Simulation summary

At the GGA-PBEsol level, PtHfSi (space group Pnma) shows a formation energy from the elements of -1.2 eV/atom. At the vdW-DF-cx level, GaSb$_{3}$Se$_{2}$Te$_{4}$ (space group Cm) shows a formation energy from the elements of -0.2 eV/atom.